Crystal & Symmetry & Functional & net magnetization [Bohr magnetons per atom] \\
\hline
Cu$_{9}$Te & P4/nmm & r²SCAN & 0.00 \\